DFT results

Calculations on Ga₃AlSbAs₃ (Amm2, #38) with r2SCAN meta-GGA yield a directionally averaged hole effective mass (harmonic mean) of 0.129 m₀. Calculations on SrSe₄ (strontium selenide) (C2/c, #15) with DFT (PBEsol) yield a directionally averaged hole effective mass (harmonic mean) of 0.555 m₀. With mTASK, we obtain for Zn₆SSe₄Te (P3m1, #156) a directionally averaged hole effective mass (harmonic mean) of 0.354 m₀. Calculations on RbKH₂Cl₄ (I422, #97) with DFT (PBEsol) (remark: doubtful) yield a directionally averaged hole effective mass (harmonic mean) of 1.397 m₀.